Task: estimate the DFT-HSE06 result for ordered Mg0.5Zn0.5S in Cm.
Answer: electron band mass 0.23 m0